Calculated properties

RPBE run on Zn substituting for Si at the Σ11 (113)[1-10] symmetric tilt grain boundary in fluorite CoSi2, one solute atom per 0.94 nm² (remark: not checked against measurements) finished: lowest segregation energy, referenced to a substitutional site in bulk CoSi2 (negative values favour segregation) = -0.94 eV
ωB97M-V//ωB97X-D3(BJ) run on gas-phase dissociative electron attachment e⁻ + InMe(NHMe) → InMe + NHMe⁻ (remark: not checked against measurements) finished: 0 K thermochemical threshold energy = 0.91 eV
RPBE run on hcp-Zr symmetric tilt GB, GB plane (10-15), tilt axis [1-210] (remark: the same calculation in r2SCAN missed its lab check; may depend on the cell's size) finished: excess energy of the grain boundary per unit area = 0.677 J/m^2
DFT-LDA run on perovskite-type SrTiO3, (111) film clamped to the lattice of LaNiO3, space group C2/m, pseudocubic axes a ≤ b ≤ c (remark: the same calculation in r2SCAN+rVV10 missed its lab check; r2SCAN+rVV10 missed a lab check of how strain shifts anatase's soft mode; omits the quantum motion that keeps real SrTiO3 non-polar) finished: soft-mode frequency (E ∥ a) = 115 1/cm, soft-mode frequency (E ∥ b) = 115 1/cm, ω_soft (E ∥ c) = 115 1/cm, fraction of the a-axis ionic permittivity due to the soft mode = 0.58, soft-mode fraction of the ionic dielectric constant along b = 0.31, fraction of the c-axis ionic permittivity due to the soft mode = 0.31
r2SCAN-D4/SMD//B3LYP-D4 run on reaction in which water breaks the Si-Cl bond of aqueous SiCl3-Cl, in neat water with 3 additional explicit waters, associative route (remark: this method missed its lab check) finished: ΔGRC relative to isolated reactants (T = 25 °C) = 26.2 kJ/mol, Gibbs free energy change at 25 °C from the separated reactants to transition state 1 (Si-O bond-forming step) = 49.5 kJ/mol, ΔG of the first intermediate (adduct) vs. separated reactants at 25 °C = 14.4 kJ/mol, relative free energy of the second transition structure (H transfer) at 25 °C, with the sum of the isolated reactants set to zero = 14.2 kJ/mol, Gibbs energy ΔG of the 2nd intermediate (addition complex) relative to the infinitely separated reactants at 25 °C = -3.6 kJ/mol, ΔG(separated reactants → Si-Cl cleavage TS3) at 25 °C = -0.3 kJ/mol
harmonic transition-state theory on rev-vdW-DF2 run on the reaction HMe-amd* → Me-amd* + H* on Al/Ni-terminated NiAl(110), HMe-amd: N,N'-dimethylacetamidine, Me-amd: N,N'-dimethylacetamidinate (remark: this method missed its lab check on barriers) finished: log10 k_fwd (s⁻¹) at 200 °C = 10.6, log10 k_fwd (s⁻¹) at 300 °C = 11.3, log10 k_fwd (s⁻¹) at 400 °C = 11.8, log10 of the reverse reaction rate per site in s⁻¹ at unit coverages and 300 °C = 5.4, common logarithm of the reaction probability per molecule striking the surface from the gas at 300 °C = 0.0
PBEsol (partly with r2SCAN force constants) + T-matrix and Boltzmann transport run on alpha-Al2O3 (space group R-3c), interstitial Na, charge +1, no free-carrier scattering, 1e20 defects/cm³ (remark: the same calculation in r2SCAN missed its lab check on dopants that give free carriers; the defect's scattering is probably a little low) finished: phonon thermal conductivity normal to the c-axis at 300 K = 31.4 W m⁻¹ K⁻¹, c-axis lattice thermal conductivity κL at 300 K = 31.7 W m⁻¹ K⁻¹
HSE06 + one-dimensional multiphonon theory run on boron nitride (space group F-43m, no. 216), O(N), total magnetic moment 0 μB for q = +1 and 1 μB for q = 0 (remark: one charge is never the lowest (negative U); the carrier changes its orbital on the way; from an extrapolated curve; near or past the s-wave limit, so it only shows fast capture; such values missed their lab check badly, and real capture can be far faster) finished: σn (direct multiphonon, 300 K, q = +1) = 1.6e-13 cm², σn (direct multiphonon, 150 K, q = +1) = 2.5e-13 cm², σn (direct multiphonon, 450 K, q = +1) = 1.5e-13 cm², direct multiphonon electron capture coefficient at 300 K for the defect in charge state +1 = 3e-06 cm³/s, activation energy of the electron capture cross-section near 300 K, charge state +1 = -0.01 eV